Simulation summary

crystal & case & method & NQCC of ¹¹⁵In [MHz] & EFG asymmetry parameter η & N↑ − N↓ in the atom's Voronoi cell [electrons] \\
\hline
cubic In$_{2}$O$_{3}$ & O–Ti defect pair (O$_{i}$–Ti$_{In}$), charge +2, spin 1/2, on the In site with 6 O at a mean 2.19 Å, about C1 symmetry, nucleus: In with 6 O at 2.10 to 2.31 Å, 4.52 Å from the atom with the most spin & HSE06 & 202 & 0.39 & -0.001 \\